DFT results

DFT (r2SCAN) run on EuNi2Pt3 (space group P6/mmm) finished: net magnetic moment = 0.8 μB/atom
DFT (r2SCAN) run on Cs4Na2Tl2Pb7 (space group P1) finished: net magnetic moment = 0.0 μB/atom
r²SCAN+rVV10 run on NaLa6FeI12 (space group R-3) finished: net magnetic moment = 0.0 μB/atom
DFT (r2SCAN) run on CsRbMgGe4 (space group F-43m) finished: net magnetic moment = 0.0 μB/atom